Simulation summary

LDA gives a sheet of InGaS2 (+3% uniaxial strain in its plane, at right angles to a shortest lattice vector) a computed band gap of 1.57 eV.